Task: estimate the r²SCAN result for an Al_As center in zinc-blende aluminum arsenide (F-43m) (overall spin moment 0 μB when the defect charge is +4, 1 μB when it is +3) (remark: one charge is never the lowest (negative U); one charge would lose its carrier to a band).
Answer: mass-weighted displacement ΔQ between the charge states (+4/+3) 3.35 amu^½ Å and largest displacement of an atom between the charge states (+4/+3) 0.46 Å